Formula & Space group & Case & Functional & Result \\
\hline
RbO2Cl & Cmcm & on the lattice of CsO2Cl & HSE & calculated smallest direct gap 4.401 eV \\
tetragonal ZnCN2 & I-42d, #122 & - & LDA & calculated smallest direct gap 3.875 eV \\
InScB2N4 & I-42m & on the lattice of InGaB2N4 & HSE & calculated smallest direct gap 3.507 eV \\
trigonal Sn2PtS5Se & P3m1, #156 & - & CAM-B3LYP & calculated smallest direct gap 4.673 eV \\
Rb2Na2HgP2 & R-3m & - & HSE & calculated smallest direct gap 1.509 eV \\
monoclinic InAlTe3 & P21/m, #11 & +3.6% shear deformation between [010] and [001] & HSE06+D3 & calculated smallest direct gap 1.291 eV; energy relative to the unstrained cell 0.695 meV/atom; shear stress 0.179 GPa \\
tetragonal AgScSe2 & I-42d, #122 & - & r²SCANh & calculated smallest direct gap 2.871 eV \\
MgLu2HfO6 & R-3 & - & LAK & calculated smallest direct gap 5.037 eV \\